Computed values

Crystal  Symmetry  Case  Method  Surface energy σ [J/m²]
rhombohedral Al4Cu3Mn (10-14) surface  No. 166  -  r²SCAN  1.40
cubic HfO6Rb2Te (100) surface  No. 225  -  r2SCAN+rVV10  1.17
orthorhombic AlFe3Ti2 (100) surface  No. 63  -  r²SCAN  2.39
tetragonal Al4Co8Fe3Zr (102) surface  No. 139  -  r²SCAN  2.33
cubic MgMnSc4 (100) surface  No. 216  no spin  PBEsol  1.23
monoclinic C5H5N3S3 (40-1) surface  No. 15  -  r2SCAN+rVV10  0.16
α-LiNOSi (010) surface  -  -  r²SCAN  0.74
LuCr4Si2  Pnnm  (130) surface  r²SCAN  1.81